YInSe2 [Amm2]; SevenNet-0 (machine-learned potential); heat of formation: -1.1 eV per atom